Calculated properties

Ca2IrAl3 [R-3m]
functional: r2SCAN
ρλ along the worst axis: 17.3 ×10⁻¹⁶ Ω m²

YGa6 [P4/nbm]
functional: r2SCAN
ρλ along the worst axis: 52.4 ×10⁻¹⁶ Ω m²

MgCu4Al8 [I4/mmm]
functional: r2SCAN
ρλ along the worst axis: 16.3 ×10⁻¹⁶ Ω m²

Ca4Au5In [P4/mmm]
functional: r2SCAN
ρλ along the worst axis: 15.6 ×10⁻¹⁶ Ω m²